Within r²SCAN+U and HSE06, DyCrO4 (space group I4122) (remark: signs depend on the cell's orientation) is found to have a piezoelectric strain coefficient (d14) of -2.7 pC/N. InP4N7 (space group Pmn2_1, #31) was studied in r²SCAN (remark: signs depend on the cell's orientation), where its piezoelectric strain coefficient (d15) equals -1.2 pC/N, its piezoelectric strain coefficient (d24) equals -0.6 pC/N, its piezoelectric strain coefficient (d31) equals -2.2 pC/N, its piezoelectric strain coefficient (d32) equals -1.6 pC/N and its piezoelectric strain coefficient (d33) equals 0.3 pC/N. SrAsO3 (space group P1, #1) was studied in r²SCAN (remark: signs depend on the cell's orientation), where its piezoelectric strain coefficient (d31) equals 4.4 pC/N, its piezoelectric strain coefficient (d32) equals 1.1 pC/N, its piezoelectric strain coefficient (d33) equals -4.6 pC/N, its piezoelectric strain coefficient (d34) equals -14.7 pC/N, its piezoelectric strain coefficient (d35) equals -6.6 pC/N and its piezoelectric strain coefficient (d36) equals 7.1 pC/N. Within r²SCAN, AlZn2AgO4 (space group I-42m, #121) (remark: signs depend on the cell's orientation) is found to have a piezoelectric strain coefficient (d14) of -13.9 pC/N and a piezoelectric strain coefficient (d36) of -10.9 pC/N.